Calculated properties

Compound; System; Functional; Remark; Initial-state Zn 1s core-level binding energy shift relative to the Zn average in the defect-free film [eV]; Initial-state Zn 1s core-level binding energy shift relative to the same atom in the defect-free structure [eV]
InGaZnO4 in a low-density amorphous state at 5.24 g/cm³; "Zn atom (bonded to 4 O; 3.18 Å from the defect) at interstitial H (charge -1; as a hydroxyl; nearest metals Zn at 2.5 Å, In at 2.7 Å, Zn at 2.7 Å, Ga at 3.0 Å and Zn at 3.2 Å)"; DFT (r2SCAN); "not checked against measurements; a learned potential made the glass; metals trap two of the electrons, and in HSE06 such forms are almost never as stable as charge +1; includes a lasting rearrangement of the glass; without the cell's charged background, about 0.2 eV higher per unit of positive charge; with the core hole its sign may differ"; -0.01; -0.06